First-principles data

## rutile titanium dioxide, vanadium dopant on a Ti site
r2SCAN results
on-site magnetic moment of V in the -2 charge state, integrated over the PAW sphere: 1.99 μ_B

## cubic yttrium oxide, vanadium dopant on an Y site, 24d Wyckoff site with 6 oxygen neighbors, average site–O distance 2.28 Å
r2SCAN results
on-site magnetic moment of V in the -1 charge state, integrated over the PAW sphere: 2.58 μ_B